Simulation summary

Cs₃Rb₂(O₂)₄ in C2/m, #12 by r2SCAN+rVV10 => magnetic moment 0.23 μB/atom
EuHPO₄ in P2₁/c, #14 by DFT (r2SCAN) => magnetic moment 1.00 μB/atom
Tl₃V₂F₇ in I4/mmm, #139 by r2SCAN+U => magnetic moment 0.00 μB/atom
Bi₂CoRuO₈ in Cmmm, #65 by r2SCAN+U => magnetic moment 0.00 μB/atom
CoNi₂Zn in P4/mmm, #123 by DFT (r2SCAN) => magnetic moment 0.00 μB/atom
MgSc2Br6 in C2/m by r2SCAN+rVV10 => magnetic moment 0.00 μB/atom
V₂Mn₃Ge₂ in R3m, #160 by DFT (r2SCAN) => magnetic moment 0.84 μB/atom
Na₄Ni₇(PO₄)₆ in Cm, #8 by r2SCAN+U => magnetic moment 0.00 μB/atom
K₄PaO₅ in P1̄, #2 by DFT (r2SCAN) => magnetic moment 0.10 μB/atom
TaNiRuPt in Pmmm, #47 by DFT (r2SCAN) => magnetic moment 0.17 μB/atom
V3NiP2 in Pm by DFT (r2SCAN) => magnetic moment 0.00 μB/atom
Sr₄CuRu₃O₁₂ in I4/mmm, #139 by r2SCAN+U => magnetic moment 0.00 μB/atom
MgNiGe₂O₆ in C2/c, #15 by r2SCAN+U => magnetic moment 0.00 μB/atom
La₂ZnIn in Pmm2, #25 by DFT (r2SCAN) => magnetic moment 0.00 μB/atom
Fe₄Rh₃Pt₂ in C2/m, #12 by DFT (r2SCAN) => magnetic moment 1.83 μB/atom
TiMnFeGe in F4̄3m, #216 by DFT (r2SCAN) => magnetic moment 1.18 μB/atom